AgAlSe2 (silver aluminium selenide) in P-4m2 by r²SCAN => r2SCAN-calculated ε_inf 6.12
Dion–Jacobson layered perovskite rubidium calcium tantalate by r²SCAN => r2SCAN-calculated ε_inf 3.84
AgNbSiO5 in Cc by r²SCAN => r2SCAN-calculated ε_inf 4.25
LaCoN3 in C2/m by r²SCAN => r2SCAN-calculated ε_inf 11.10
KGaO2 in Ima2 by r²SCAN => r2SCAN-calculated ε_inf 2.93
Cs2Nb3TcO12 in P2_1 by r²SCAN => r2SCAN-calculated ε_inf 4.83
AsO2 (arsenic dioxide) in Pnma by r²SCAN => r2SCAN-calculated ε_inf 3.24
rock-salt sodium hydride by r²SCAN => r2SCAN-calculated ε_inf 2.88
Na2TiO3 in C2/c by r²SCAN => r2SCAN-calculated ε_inf 3.09
Ba2PCl in R-3m by r²SCAN => r2SCAN-calculated ε_inf 5.12
BaSrNH in R3m by r²SCAN => r2SCAN-calculated ε_inf 5.75
CsSrBiO3 in P-3m1 by r²SCAN => r2SCAN-calculated ε_inf 3.71
double perovskite Ba2LuBiO6 by r²SCAN => r2SCAN-calculated ε_inf 4.47
Li2PbS2 in P-3m1 by r²SCAN => r2SCAN-calculated ε_inf 6.27
Sr(SCN)2 (strontium thiocyanate) in C2/m by r²SCAN => r2SCAN-calculated ε_inf 3.19
RbCuBr2 in P4_2/m by r²SCAN => r2SCAN-calculated ε_inf 2.61